Computed values

| Formula | Symmetry | Functional | Mean atomic volume [Å^3/atom] |
|---|---|---|---|
| SrMoS3 | Pm-3m, #221 | BEEF-vdW | 22 |